Within r2SCAN+rVV10, the reaction GeCl2(g) + Cl* → GeCl3* (insertion in a surface bond) at a surface Si atom on Cl-terminated Si(001)-(2×1) (simulation cell of area 2.36 nm²) is found to have an equilibrium length of the product's newly created Ge-Si bond of 2.40 Å and an equilibrium length of the product's newly created Ge-Cl bond of 2.17 Å.